Calculated properties

Compound, Symmetry, Case, Method, Remark, Result
carbon, "Fd-3m, No. 227", "V_C-O_C, net spin 3 μB at charge -1 and 2 μB at charge -2", HISS, "the spin is unsure; a lower electronic state was found; such barriers missed their lab check, and real ones can be far lower", "classical barrier to electron trapping by the defect in charge state -1, from configuration-coordinate curves 0.08 eV; Marcus barrier height for electron trapping at the defect with charge -1 0.07 eV"
reaction TaH(NH3)Cp2* → TaHCp2* + NH3* on N-terminated ε-TaN(10-11), -, -, harmonic transition-state theory on rev-vdW-DF2, "this method missed its lab check on barriers; an adsorbate's ring lies on the surface, and has nearly left its metal; the barrier may be far too high, as the path may not begin at the reactant's lowest pose", "base-10 logarithm of the forward reaction rate constant in s⁻¹ at 200 °C 5.3; base-10 logarithm of the forward reaction rate constant in s⁻¹ at 300 °C 6.7; base-10 logarithm of the forward reaction rate constant in s⁻¹ at 400 °C 7.7; log10 of the reverse rate constant in s⁻¹ at 300 °C, per site at unit coverages -8.0"
exchange reaction WO2(CH3)Cl(g) + Al(CH3)3(g) → WO2(CH3)2(g) + Al(CH3)2Cl(g), -, -, transition-state theory with Eckart tunneling on r2SCAN-D4//ωB97X-D3(BJ), "not checked against measurements; overstated, as the saddle lies below the reactants; the pair may be trapped as a complex", log10 of the bimolecular rate constant in cm³/(molecule·s) at 100 °C (high-pressure limit) -10.2; log10 of the bimolecular rate constant in cm³/(molecule·s) at 200 °C (high-pressure limit) -11.3; log10 of the bimolecular rate constant in cm³/(molecule·s) at 300 °C (high-pressure limit) -12.1; log10 of the bimolecular rate constant in cm³/(molecule·s) at 400 °C (high-pressure limit) -12.6
O vacancy with added H near the interface of monoclinic HfO2(001) on amorphous SiO2, -, 0.2 Å into the monoclinic HfO2 from interface 1, DFT (r2SCAN), one site in one model; the defect moves or rebonds away from this site; includes a wider rearrangement of the stack; its depth differs with its charge; not checked against measurements, "E_bind of H (isolated-atom reference, positive = stable against loss of the atom), same charge +1 with and without the atom 4.46 eV; E_bind of H (isolated-atom reference, positive = stable against loss of the atom), same charge 0 with and without the atom 2.06 eV"
"Ge(100)-(2×1), with one SH and one H on each dimer, and every SH on the same side of the row", -, "Cl atom (in Cl3Ti; bonded to Ti; accepting an H bond from S; one of 3 alike) of the adsorbed product of the step S-H* + TiCl4 → S-TiCl3* + HCl, coverage 0.78 per nm²", HSE06 ΔSCF on r2SCAN+rVV10 geometries, "not checked against measurements; the product may have lower forms; less sure, as electrons probably drifted into a level that the hole pulls down", Cl 2p3/2 core-level shift (CLS) from the line of Cl bound to Ti in gas-phase TiCl4 -1.84 eV
Cl-terminated Si(100)-(2×1) with 6.8 Cl per nm² replaced by F, -, "one impact of a neutral 25 eV Ar atom, incident along the normal, on a line that passes 1.31 Å from Si 2.5 Å below the top and 0.63 Å from Si 3.8 Å below the top, slab at 0 K, at the moment of the greatest force on the projectile", r2SCAN+rVV10 on r2SCAN geometries, "not checked against measurements; one trajectory, not a mean", "potential energy U, with U = 0 for the slab at rest and the projectile infinitely far away 10.04 eV"
amorphous InGaO_x (In/Ga = 1/2), -, "O atom (neighbours Ga at 1.88 Å (which has 4 O), Ga at 1.88 Å (5 O), In at 2.20 Å (5 O); 2.26 Å from the defect) at an O vacancy (charge +2; the missing O was bonded to 2 In and 2 Ga; nearest metals In at 2.0 Å, Ga at 2.3 Å, Ga at 2.4 Å, In at 2.5 Å and In at 3.5 Å), 1 eV broadening, energy scale calibrated to ZnO's measured peak", r2SCAN with half a core hole, such values missed their lab check; a learned potential made the glass, onset energy of the oxygen K-edge NEXAFS spectrum at the 0.25 Mb level 532.00 eV; centroid energy of the O K-edge absorption spectrum between 528 and 548 eV 539.25 eV; oxygen K-edge absorption peak energy (1st of 3 peaks) 535.6 eV; O K-edge NEXAFS peak energy (2nd peak out of 3) 539.0 eV; energy of the 3rd of 3 absorption maxima at the oxygen K edge 544.8 eV
amorphous InZnO_x (In/Zn = 5/1), -, "In atom (neighbours O at 2.07, 2.10, 2.12, 2.14 and 2.19 Å; nearest metal In at 3.14 Å; 2.56 Å from the defect) at interstitial H (charge +1; as a hydroxyl; nearest metals Zn at 2.5 Å, In at 2.6 Å, In at 2.6 Å, In at 3.0 Å and Zn at 3.2 Å)", LAK ΔSCF on r2SCAN geometries, "not checked against measurements; a learned potential made the glass; without the cell's charged background, about 0.2 eV higher per unit of positive charge", In 3d core-level shift (CLS) from the mean In binding energy in the pristine film 0.18 eV
titanium monosilicide, "Pnma, No. 62", "argon interstitial migration, in the fastest direction, along [010], under 1 bar of Ar, as if the solution stayed dilute and no compound formed", RPBE + harmonic transition-state theory on rescaled r2SCAN geometries and vibrations, "not checked against measurements; the small cell strains the interstitial, raising its energy; the small cell strains the saddle, raising its energy; one hop wasn't confirmed by a DFT saddle, so a barrier may be higher", log10 permeability in atoms/(m·s) at 100 °C -140.6; log10 permeability in atoms/(m·s) at 400 °C -71.2; log10 permeability in atoms/(m·s) at 800 °C -38.9
Nb on Hf's site in a stack of monoclinic HfO2(010) between TiN(001) electrodes with 7.5 more O per nm², -, "3.0 Å from the electrode's outer plane at interface 1, at a site bonded to 7 O, 9.4×10¹³ per cm²", LAK, one site in one model; not checked against measurements, formation energy at the electrode's Fermi level (against bcc Nb and hcp Hf) 2.17 eV
"(0001) surface of α-Al2O3, hydroxylated with 15.3 bridging OH per nm²", -, "reaction O-H* + Al(acac)3 → O-Al(acac)2* + Hacac (first ligand exchange), 1.37 nm² cell", HSE06-D3(BJ)//r2SCAN+rVV10, not checked against measurements; other bonds change too, reaction energy from separated reactants to separated products -0.21 eV; pre-desorption reaction energy E_rxn (vs. separated reactants) -0.63 eV; energy cost of releasing the product molecule from the surface into the gas phase 0.42 eV
titanium carbosilicide, "P63/mmc, No. 194", Li_Si, DFT (r2SCAN), -, local magnetic moment on Li 0 Bohr magnetons; Ω_rel 4.4 Å^3; closest Li-Ti contact 2.76 Å; closest Li-Si contact 2.87 Å
Ru, P63/mmc, "ordered alloy with P on 1 of 16 Ru sites, neutral Ru15P cell of symmetry Pm, in tension along [0001], other stresses relaxed", RPBE, "not checked against measurements; the cell distorts with no load, and only one orientation of that was followed; earlier instabilities weren't tested; the pure host has one before its peak", ideal tensile strength σ_ideal at the first Cauchy stress maximum 27.7 GPa; engineering strain corresponding to the ideal tensile strength 10 %; Δσ_ideal/σ_ideal(pure host) -30.4 %
"Si0.5Ge0.5(100)-(2×1), with one Cl on each dimer atom", -, "etch step (*Si)GeCl3 + Cl(g) → *Si• + GeCl4(g) (Cl• breaking the last Ge-Si back bond, from the Ge side; once the site has reacted with 2 Cl2), at a site where one Ge atom starts bonded to Cl at 2.17, Cl at 2.17, Cl at 2.17, Si at 2.52 Å, 1.22 nm² cell", HSE06-D3(BJ)//r2SCAN+rVV10 with a CCSD(T) cluster correction, not checked against measurements; includes the strain of a crowded layer; one random arrangement of the alloy; without the halogen atom's spin-orbit coupling, "adsorption energy of the reactant in the initial state, negative when bound -0.12 eV"
amorphous phase of Sc2O3, -, "one N2 molecule, at one cell's bottleneck, in a ring of 5 Sc and 5 O atoms, centred 1.62 Å from the nearest atom of the undisturbed glass, closest contact N to O 2.15 Å", rev-vdW-DF2 on r2SCAN+rVV10 geometries, "not checked against measurements; a learned potential made the glass; bonds of the glass change; for the intact gas, which may also react with the glass; the gas is partly an ion, which semilocal DFT favours; a lower path may be missing", "percolation barrier for permeation through the glass, measured from the free gas 4.13 eV; energy barrier for diffusion along the easiest path through the glass (highest point minus lowest-energy site) 2.98 eV"
Hf(NH3)I(ads) → Hf(NH2)I(ads) + H(ads) on HfN(100) with mixed Hf/N termination, -, -, rev-vdW-DF2, this method puts whole depositions too far uphill, reaction energy with each species adsorbed separately -1.76 eV